Compound; System; Functional; Remark; Result
reaction Co(Me-amd)* → Co* + Me-amd* on Si-terminated CoSi2(111); Me-amd: N,N'-dimethylacetamidinate; RPBE//rev-vdW-DF2; this method puts whole depositions too far uphill; reaction energy (each species adsorbed separately) 0.54 eV
low-density a-InGaZnO₄ model with ρ = 5.53 g·cm⁻³; "O atom (bonded to 3 In and 1 Zn; 3.03 Å from the defect) at an O vacancy (charge +2; the missing O was bonded to 3 In and 1 Ga; nearest metals Ga at 2.1 Å, In at 2.4 Å, In at 2.4 Å, In at 2.6 Å and In at 3.1 Å)"; r2SCAN meta-GGA; "such values missed their lab check; a learned potential made the glass; the sign means little, as η is near 1"; "quadrupole coupling C_Q of ¹⁷O 1.68 MHz; field-gradient asymmetry η 0.91"